Relaxed structures from a DFT study of interstitial Cu at the coherent twin boundary on (111) in BAs (F-43m); a rotation twin

They can include metastable forms, forms that only their symmetry keeps from distorting, and reference structures, such as a clean host or a free molecule. Many lattices were held, and may come from another functional. Learned potentials proposed many of the starting structures, and made any amorphous part.

A periodic cell with the fault and a point defect at one site (144 As, 144 B and 1 Cu atoms, charge +1), relaxed in r2SCAN:
289
Lattice="10.1538 -5.8623 0 0 11.7246 0 0 0 33.2042" pbc="T T T"
As 8.459 -2.93 2.035
As 0 0 2.036
As 3.385 -0.001 2.037
As 6.77 0 2.036
As 10.152 0.001 2.035
As 1.691 2.932 2.037
As 5.079 2.932 2.037
As 8.464 2.933 2.035
As 3.385 5.863 2.036
As 6.772 5.864 2.035
As 1.692 8.791 2.035
As 5.077 8.791 2.035
B 6.769 -3.908 2.729
B 10.15 -3.906 2.723
B 5.078 -0.981 2.723
B 8.461 -0.977 2.728
B 3.385 1.955 2.728
B 6.774 1.956 2.722
B 1.689 4.888 2.723
B 5.081 4.888 2.723
B 8.463 4.886 2.728
B 0 7.817 2.729
B 3.385 7.816 2.728
B 1.692 10.744 2.723
As 6.769 -3.908 4.802
As 10.144 -3.905 4.791
As 5.08 -0.987 4.791
As 8.46 -0.976 4.801
As 3.385 1.955 4.801
As 6.78 1.957 4.791
As 1.685 4.893 4.791
As 5.085 4.893 4.791
As 8.464 4.887 4.801
As 0 7.817 4.802
As 3.385 7.815 4.8
As 1.69 10.738 4.791
B 6.772 -1.956 5.498
B 1.683 0.972 5.458
B 5.088 0.972 5.458
B 8.465 0.976 5.498
B -0.001 3.909 5.49
B 3.385 3.92 5.458
B 6.772 3.91 5.49
B 10.152 3.907 5.498
B 1.692 6.843 5.498
B 5.077 6.843 5.498
B 8.459 6.839 5.498
B 3.385 9.769 5.49
As 1.603 0.926 7.511
As 5.168 0.925 7.51
As 3.385 4.013 7.51
As 6.775 -1.965 7.572
As 10.127 -1.938 7.562
As 8.474 0.978 7.572
As 6.798 3.925 7.562
As 10.149 3.898 7.572
As 1.686 6.85 7.572
As 5.084 6.85 7.572
As 8.45 6.84 7.572
As 3.385 9.739 7.562
B 5.084 -2.931 8.273
B 8.459 -2.937 8.274
B 3.386 -0.068 8.253
B 6.812 -0.024 8.284
B 8.466 2.926 8.273
B 1.634 2.966 8.253
B 5.138 2.966 8.253
B 10.114 5.839 8.284
B 0.004 5.868 8.274
B 3.385 5.911 8.284
B 6.767 5.869 8.274
B 1.686 8.794 8.273
Cu 3.387 1.956 8.712
As 8.455 -2.931 10.369
As 3.385 -0.034 10.41
As 6.776 -0.003 10.375
As 10.151 0.006 10.369
As 1.663 2.949 10.41
As 5.107 2.949 10.41
As 8.469 2.931 10.369
As 3.385 5.87 10.375
As 6.773 5.869 10.369
As 10.149 5.859 10.375
As 1.689 8.788 10.369
As 5.081 8.788 10.369
B 8.462 -4.881 11.071
B 6.766 -1.956 11.071
B 10.123 -1.936 11.083
B 1.681 0.971 11.084
B 5.089 0.97 11.084
B 8.462 0.981 11.071
B 3.385 3.923 11.084
B 6.801 3.927 11.083
B 1.689 6.838 11.071
B 5.08 6.838 11.071
B 3.385 9.734 11.083
B 0.003 9.769 11.071
As 8.461 -4.884 13.141
As 6.769 -1.955 13.141
As 10.149 -1.95 13.149
As 8.463 0.978 13.141
As 6.776 3.912 13.149
As 1.692 6.84 13.141
As 5.079 6.84 13.141
As 0.001 9.77 13.141
As 3.385 9.764 13.149
As 1.689 0.975 13.151
As 5.082 0.975 13.151
As 3.385 3.913 13.15
B 6.77 -3.908 13.83
B 10.151 -3.907 13.832
B 5.078 -0.981 13.832
B 8.457 -0.974 13.833
B 3.385 1.955 13.829
B 6.774 1.956 13.832
B 1.69 4.888 13.832
B 5.08 4.888 13.832
B 8.467 4.888 13.832
B 0 7.817 13.83
B 3.385 7.812 13.833
B 1.692 10.744 13.832
As 6.77 -3.908 15.902
As 1.693 -0.978 15.904
As 5.078 -0.978 15.904
As 8.46 -0.976 15.904
As -0.001 1.955 15.904
As 3.386 1.955 15.902
As 6.771 1.955 15.903
As 1.692 4.887 15.904
As 5.079 4.886 15.904
As 8.464 4.887 15.903
As 0.001 7.817 15.902
As 3.385 7.815 15.904
B 5.077 -2.932 16.591
B 8.461 -2.93 16.591
B 0.001 0.001 16.591
B 3.385 0 16.59
B 6.769 0.001 16.591
B 1.692 2.932 16.59
B 5.078 2.932 16.59
B 8.463 2.932 16.59
B -0.001 5.863 16.591
B 3.385 5.862 16.591
B 6.771 5.863 16.59
B 1.693 8.793 16.591
As 5.077 -2.931 18.662
As 8.461 -2.93 18.662
As 0 0.001 18.663
As 3.385 0.001 18.662
As 6.769 0.001 18.663
As 1.692 2.932 18.662
As 5.077 2.932 18.662
As 8.462 2.932 18.662
As 0 5.863 18.662
As 3.384 5.863 18.663
As 6.77 5.863 18.662
As 1.692 8.794 18.662
B 8.461 -4.885 19.35
B 3.384 -1.954 19.35
B 6.769 -1.954 19.35
B 1.692 0.978 19.35
B 5.077 0.978 19.35
B 8.461 0.978 19.35
B 0 3.909 19.35
B 3.384 3.908 19.35
B 6.769 3.909 19.349
B 1.692 6.84 19.35
B 5.077 6.84 19.35
B 0 9.771 19.35
As 8.461 -4.885 21.421
As 3.384 -1.954 21.421
As 6.769 -1.954 21.421
As 1.692 0.978 21.421
As 5.076 0.978 21.421
As 8.461 0.978 21.421
As 0 3.909 21.421
As 3.384 3.908 21.421
As 6.769 3.909 21.421
As 1.692 6.84 21.421
As 5.077 6.84 21.421
As 0 9.771 21.421
B 6.769 -3.908 22.109
B 1.692 -0.977 22.109
B 5.076 -0.977 22.109
B 8.461 -0.977 22.109
B 0 1.954 22.109
B 3.384 1.954 22.109
B 6.769 1.955 22.109
B 1.692 4.886 22.109
B 5.076 4.886 22.109
B 8.461 4.886 22.109
B -0.001 7.817 22.109
B 3.384 7.817 22.109
As 6.769 -3.908 24.179
As 1.692 -0.976 24.178
As 5.076 -0.976 24.179
As 8.461 -0.976 24.178
As 0 1.955 24.179
As 3.384 1.955 24.179
As 6.769 1.955 24.179
As 1.692 4.886 24.179
As 5.076 4.886 24.178
As 8.461 4.886 24.178
As -0.001 7.817 24.179
As 3.384 7.817 24.178
B 5.076 -2.93 24.868
B 8.461 -2.931 24.868
B -0.001 0.001 24.868
B 3.384 0.001 24.868
B 6.769 0.001 24.868
B 1.692 2.932 24.868
B 5.076 2.932 24.868
B 8.461 2.932 24.868
B -0.001 5.863 24.868
B 3.384 5.863 24.868
B 6.769 5.863 24.868
B 1.692 8.794 24.868
As 5.076 -2.931 26.96
As 8.461 -2.931 26.96
As -0.001 0 26.96
As 3.384 0 26.96
As 6.768 0 26.96
As 1.691 2.931 26.96
As 5.076 2.931 26.96
As 8.461 2.931 26.96
As -0.001 5.862 26.96
As 3.384 5.862 26.96
As 6.768 5.862 26.96
As 1.692 8.794 26.96
B 6.769 -3.908 27.654
B 1.692 -0.977 27.654
B 5.076 -0.977 27.654
B 8.461 -0.977 27.654
B -0.001 1.954 27.654
B 3.384 1.954 27.654
B 6.769 1.955 27.654
B 1.692 4.886 27.654
B 5.076 4.886 27.654
B 8.461 4.886 27.654
B -0.001 7.817 27.654
B 3.384 7.817 27.654
As 6.769 -3.908 29.721
As 1.692 -0.977 29.721
As 5.076 -0.977 29.721
As 8.46 -0.977 29.721
As -0.001 1.954 29.721
As 3.384 1.954 29.722
As 6.768 1.954 29.721
As 1.692 4.885 29.721
As 5.076 4.885 29.721
As 8.461 4.886 29.721
As -0.001 7.816 29.721
As 3.384 7.816 29.721
B 8.461 -4.885 30.41
B 3.384 -1.954 30.41
B 6.768 -1.954 30.41
B 1.692 0.977 30.41
B 5.076 0.977 30.41
B 8.461 0.978 30.41
B -0.001 3.909 30.41
B 3.384 3.908 30.41
B 6.769 3.908 30.41
B 1.692 6.839 30.41
B 5.077 6.839 30.41
B 0 9.771 30.41
As 8.462 -4.885 32.48
As 3.384 -1.955 32.48
As 6.768 -1.954 32.48
As 1.692 0.977 32.481
As 5.077 0.977 32.481
As 8.461 0.978 32.48
As -0.001 3.909 32.481
As 3.384 3.908 32.481
As 6.77 3.909 32.481
As 1.692 6.839 32.48
As 5.077 6.839 32.48
As 0.001 9.771 32.48
B 8.46 -2.93 33.169
B 0 0 33.17
B 3.385 0 33.17
B 6.769 0 33.17
B 10.153 0.001 33.169
B 1.692 2.932 33.17
B 5.077 2.931 33.17
B 8.463 2.932 33.169
B 3.385 5.863 33.17
B 6.77 5.863 33.169
B 1.692 8.792 33.169
B 5.077 8.792 33.169

A periodic cell with the fault and a point defect at one site (144 As, 144 B and 1 Cu atoms, charge +1), relaxed in r2SCAN:
289
Lattice="10.1538 -5.8623 0 0 11.7246 0 0 0 33.2042" pbc="T T T"
B 8.457 -2.899 0.001
B 0 -0.001 0.046
B 3.415 -0.012 0
B 8.435 2.91 0
B 1.697 2.963 0
B 6.738 5.85 0
B 1.718 8.772 0
As 5.078 -2.932 2.063
As 8.46 -2.924 2.071
As 0 -0.001 2.093
As 3.392 -0.003 2.071
As 6.769 0 2.063
As 1.694 2.938 2.071
As 5.076 2.931 2.063
As 8.456 2.925 2.071
As 0 5.862 2.063
As 3.384 5.862 2.063
As 6.762 5.859 2.071
As 1.698 8.788 2.071
B 6.768 -3.908 2.753
B 1.699 -0.981 2.757
B 5.082 -0.98 2.757
B 8.462 -0.972 2.757
B 0 1.961 2.757
B 3.386 1.954 2.753
B 6.765 1.951 2.757
B 1.693 4.89 2.757
B 5.072 4.882 2.757
B 8.455 4.881 2.757
B 0 7.815 2.753
B 3.39 7.813 2.757
As 6.77 -3.908 4.826
As 1.695 -0.978 4.829
As 5.08 -0.978 4.828
As 8.462 -0.975 4.828
As 0.001 1.957 4.829
As 3.386 1.954 4.826
As 6.768 1.953 4.828
As 1.693 4.888 4.828
As 5.076 4.884 4.828
As 8.46 4.884 4.829
As 0.001 7.816 4.826
As 3.387 7.815 4.828
B 8.462 -4.885 5.514
B 3.388 -1.955 5.515
B 6.771 -1.954 5.515
B 1.694 0.978 5.514
B 5.077 0.976 5.515
B 8.462 0.978 5.515
B 0.001 3.911 5.515
B 3.384 3.908 5.515
B 6.768 3.907 5.515
B 1.694 6.841 5.515
B 5.079 6.838 5.515
B 0.001 9.77 5.514
As 8.463 -4.885 7.584
As 3.386 -1.954 7.585
As 6.771 -1.954 7.585
As 1.694 0.978 7.584
As 5.078 0.977 7.585
As 8.463 0.978 7.585
As 0.001 3.909 7.585
As 3.386 3.909 7.585
As 6.77 3.908 7.585
As 1.694 6.84 7.585
As 5.079 6.84 7.585
As 0.001 9.771 7.584
B 5.079 -2.931 8.273
B 8.463 -2.93 8.273
B 0.002 0.001 8.272
B 3.386 0.001 8.273
B 6.771 0.001 8.273
B 1.694 2.932 8.273
B 5.078 2.932 8.274
B 8.463 2.932 8.274
B 0.002 5.863 8.274
B 3.386 5.863 8.273
B 6.771 5.863 8.273
B 1.694 8.794 8.273
As 5.079 -2.93 10.366
As 8.463 -2.93 10.366
As 0.002 0.001 10.365
As 3.387 0.001 10.366
As 6.771 0.001 10.366
As 1.694 2.932 10.366
As 5.079 2.932 10.366
As 8.464 2.932 10.366
As 0.002 5.863 10.366
As 3.387 5.863 10.366
As 6.771 5.863 10.366
As 1.694 8.794 10.366
B 8.463 -4.884 11.058
B 3.386 -1.953 11.059
B 6.771 -1.953 11.059
B 1.694 0.978 11.058
B 5.079 0.978 11.058
B 8.463 0.978 11.059
B 0.002 3.909 11.059
B 3.386 3.909 11.059
B 6.771 3.909 11.059
B 1.694 6.84 11.058
B 5.079 6.84 11.059
B 0.002 9.772 11.058
As 8.464 -4.884 13.126
As 3.387 -1.953 13.126
As 6.771 -1.953 13.126
As 1.694 0.978 13.126
As 5.079 0.978 13.126
As 8.463 0.978 13.126
As 0.002 3.909 13.126
As 3.387 3.909 13.126
As 6.771 3.909 13.126
As 1.694 6.841 13.126
As 5.079 6.841 13.126
As 0.002 9.772 13.126
B 6.771 -3.907 13.814
B 1.694 -0.976 13.814
B 5.079 -0.976 13.814
B 8.463 -0.976 13.814
B 0.002 1.955 13.814
B 3.386 1.955 13.814
B 6.771 1.955 13.814
B 1.694 4.886 13.814
B 5.079 4.886 13.814
B 8.463 4.886 13.814
B 0.002 7.818 13.814
B 3.386 7.818 13.814
As 6.771 -3.907 15.885
As 1.694 -0.976 15.885
As 5.078 -0.976 15.885
As 8.463 -0.976 15.885
As 0.001 1.956 15.885
As 3.386 1.955 15.885
As 6.771 1.955 15.885
As 1.694 4.887 15.885
As 5.078 4.886 15.885
As 8.463 4.886 15.885
As 0.001 7.818 15.885
As 3.386 7.818 15.885
B 5.078 -2.93 16.574
B 8.463 -2.93 16.574
B 0.001 0.001 16.573
B 3.386 0.001 16.574
B 6.77 0.001 16.574
B 1.693 2.932 16.574
B 5.078 2.932 16.574
B 8.463 2.932 16.574
B 0.001 5.864 16.574
B 3.386 5.864 16.574
B 6.77 5.864 16.574
B 1.693 8.795 16.574
As 5.078 -2.929 18.645
As 8.463 -2.929 18.645
As 0.001 0.002 18.644
As 3.386 0.002 18.644
As 6.77 0.002 18.644
As 1.693 2.933 18.644
As 5.078 2.933 18.645
As 8.463 2.933 18.644
As 0.001 5.864 18.644
As 3.386 5.864 18.644
As 6.77 5.864 18.644
As 1.693 8.795 18.644
B 8.462 -4.883 19.334
B 3.385 -1.952 19.333
B 6.77 -1.952 19.333
B 1.693 0.979 19.334
B 5.078 0.979 19.333
B 8.462 0.979 19.333
B 0.001 3.91 19.333
B 3.385 3.91 19.333
B 6.77 3.91 19.333
B 1.693 6.841 19.333
B 5.078 6.841 19.333
B 0.001 9.772 19.334
As 8.462 -4.883 21.404
As 3.385 -1.952 21.404
As 6.769 -1.952 21.403
As 1.693 0.979 21.404
As 5.077 0.979 21.403
As 8.461 0.979 21.403
As 0 3.91 21.404
As 3.385 3.91 21.403
As 6.769 3.91 21.404
As 1.693 6.841 21.403
As 5.077 6.841 21.403
As 0 9.772 21.404
B 6.769 -3.906 22.092
B 1.693 -0.975 22.094
B 5.077 -0.975 22.093
B 8.461 -0.975 22.093
B 0 1.956 22.094
B 3.385 1.956 22.092
B 6.769 1.955 22.093
B 1.692 4.887 22.093
B 5.077 4.887 22.092
B 8.462 4.887 22.094
B 0 7.817 22.092
B 3.385 7.818 22.093
As 6.767 -3.906 24.161
As 1.693 -0.977 24.163
As 5.078 -0.976 24.162
As 8.46 -0.975 24.162
As 0 1.956 24.163
As 3.386 1.956 24.161
As 6.768 1.954 24.162
As 1.692 4.887 24.162
As 5.075 4.887 24.162
As 8.46 4.886 24.163
As 0 7.815 24.161
As 3.385 7.816 24.162
B 5.075 -2.929 24.855
B 8.458 -2.929 24.851
B -0.001 0.001 24.853
B 3.387 0.002 24.851
B 6.769 0.001 24.857
B 1.694 2.934 24.851
B 5.078 2.933 24.854
B 8.461 2.929 24.851
B -0.001 5.862 24.855
B 3.384 5.863 24.857
B 6.766 5.865 24.851
B 1.692 8.791 24.851
As 5.074 -2.929 26.948
As 8.454 -2.926 26.942
As -0.001 0 26.946
As 3.392 0.004 26.941
As 10.153 -0.003 26.948
As 1.698 2.937 26.941
As 5.078 2.933 26.948
As 8.459 2.923 26.941
As 6.761 5.866 26.941
As 1.693 8.785 26.942
As 6.768 0.001 26.951
As 3.384 5.863 26.951
B 6.766 -3.906 27.643
B 1.698 -0.98 27.616
B 0 1.961 27.616
B 3.387 1.956 27.643
B 8.455 4.882 27.616
B -0.001 7.813 27.643
B 5.078 -0.977 27.65
B 8.461 -0.975 27.65
B 6.767 1.954 27.65
B 1.692 4.887 27.65
B 5.075 4.885 27.65
B 3.385 7.816 27.65
As 6.743 -3.894 29.712
As 1.756 -1.015 29.671
As 5.085 -0.976 29.722
As 8.456 -0.971 29.722
As 6.765 1.946 29.722
As 10.153 1.924 29.712
As -0.001 2.028 29.671
As 3.408 1.968 29.712
As 8.396 4.847 29.67
As 1.697 4.892 29.722
As 5.068 4.886 29.722
As 3.387 7.808 29.722
B 8.411 -4.856 30.397
B 3.415 -1.972 30.427
B 6.771 -1.949 30.421
B 1.741 1.005 30.398
B 5.08 0.972 30.421
B 8.455 0.976 30.421
B -0.001 3.943 30.427
B 3.382 3.913 30.421
B 6.738 3.89 30.426
B 1.697 6.838 30.421
B 5.073 6.834 30.421
B 0 9.712 30.397
Cu 10.15 5.858 31.109
As 8.397 -4.849 32.547
As 3.39 -1.958 32.498
As 6.763 -1.946 32.496
As 1.755 1.013 32.547
As 5.087 0.978 32.496
As 8.457 0.967 32.496
As 0 3.914 32.498
As 3.39 3.916 32.496
As 6.763 3.905 32.498
As 1.696 6.829 32.496
As 5.066 6.84 32.496
As 0 9.695 32.547
B 5.08 -2.933 33.193
B 6.769 0 33.193
B 5.074 2.929 33.193
B 0 5.865 33.193
B 3.384 5.862 33.193
